## Zr<sub>3</sub>Os intermetallic in I-42m, no. 121, (210) slab
DFT (r2SCAN) results
work function: 3.8 eV

## AuCd-type MoPt, (100) slab
DFT (r2SCAN) results
work function: 5.1 eV

## Mn<sub>2</sub>Pd<sub>3</sub> intermetallic in I4/mmm, no. 139, (110) slab
DFT (r2SCAN) results
work function: 4.4 eV

## magnesium niobium nitride (MgNb<sub>3</sub>N<sub>4</sub>) in Cmmm, no. 65, (201) slab
DFT (r2SCAN) results
work function: 2.8 eV

## Zr<sub>4</sub>Ga<sub>5</sub> intermetallic in I4/mmm, no. 139, (101) slab
DFT (r2SCAN) results
work function: 4.0 eV

## BaAg2Zn3 in P6/mmm, (11-20) surface
DFT (r2SCAN) results
work function: 3.2 eV

## AuPb intermetallic in P6<sub>3</sub>/mmc, no. 194, (20-21) slab
DFT (r2SCAN) results
work function: 3.9 eV

## Tb6Ni2Hg in Immm, (110) surface, no spin
DFT (r2SCAN) results
work function: 3.3 eV

## CaZnAl<sub>3</sub> intermetallic in I4mm, no. 107, (110) slab
DFT (r2SCAN) results
work function: 3.9 eV

## uranium ruthenium carbide (U<sub>2</sub>RuC<sub>2</sub>) in I4/mmm, no. 139, (110) slab
DFT (r2SCAN) results
work function: 2.8 eV

## titanium tantalum carbide (Ti<sub>2</sub>TaC) in C2/m, no. 12, (100) slab
DFT (r2SCAN) results
work function: 3.9 eV

## Ba2W3O10 in C2/m, (100) surface
DFT (r2SCAN) results
work function: 3.5 eV